First-principles data

DD-r2SCAN gives F_O in monoclinic zirconium dioxide [No. 14] (in its lowest form at each charge) (remark: not checked against measurements) a transition level above valence band (+1/0) of 5.56 eV, a pressure coefficient of the transition level's height above the valence band (+1/0) of 21 meV/GPa and a pressure coefficient of the transition level's depth below the conduction band (+1/0) of -19 meV/GPa.
r2SCAN with HSE06 band edges gives Fe on Zn's site in zinc-blende ZnSe [F-43m] (remark: less sure for a partly filled d or f shell; a charge may not be stable; the host's gap may be too narrow; this method missed its lab check) a transition level above valence band (0/-1) of 2.38 eV and a transition level below conduction band (0/-1) of 0.04 eV.